tungsten on Al sites in the Al3Sc(111) / N-terminated TiN(111) coincidence interface, areal solute density 1/0.87 nm⁻², commensurate 1:4 surface cells, θ = 0°, ε(TiN) = -3.4%, -3.4% by r²SCAN (remark: not checked against measurements; an idealized interface, with no sites tried inside the TiN; a lower, rearranged form isn't counted; the conductor would break within itself first) → free-surface segregation energy from a substitutional site in bulk Al3Sc (negative if bound), solute on the Al3Sc fracture surface 0.11 eV
substitutional S_Sc at the coincidence boundary between Al3Sc (111) and N-terminated wz-AlN (000-1), areal solute density 1/1.16 nm⁻², commensurate 4:13 surface cells, θ = 13.9°, ε(AlN) = 3.2%, 3.2% by r²SCAN (remark: not checked against measurements; an idealized interface, with no sites tried inside the AlN; the conductor would break within itself first; the fracture surfaces are metastable) → free-surface segregation energy from a substitutional site in bulk Al3Sc (negative if bound), solute on the Al3Sc fracture surface -3.73 eV